rev-vdW-DF2 predicts that a Sr$_2$Ni$_3$(1 1 0) slab (space group Cmce) (d$_{slab}$ = 4.5 Å) (remark: doubtful: it includes the strain energy of another functional's geometry) has a surface formation energy of 0.79 J/m^2. PET-OMat-S (machine-learned potential) gives the (100) surface of CuCd2InS4 (space group I-42m) (5.6 Å film) a surface formation energy of 0.73 J/m^2. r2SCAN gives the (110) surface of MgMn2Rh3 (space group P4/mmm) (8.5 Å film) a surface formation energy of 1.89 J/m^2. HSE06 gives a MoCo$_2$Ni(1 0 0) slab (space group I$\bar{4}$m2) (d$_{slab}$ = 5.3 Å) (remark: doubtful: it includes the strain energy of another functional's geometry) a surface formation energy of 2.41 J/m^2.